First-principles data

Mg2CdZn3Te6 (P3m1, trigonal), neutral missing Mg atom (site 1 of 2), 36-atom cell; PBEsol; average outward relaxation of the first-neighbor shell around the defect -0.304 angstrom; maximum host-atom displacement Δr_max 0.335 angstrom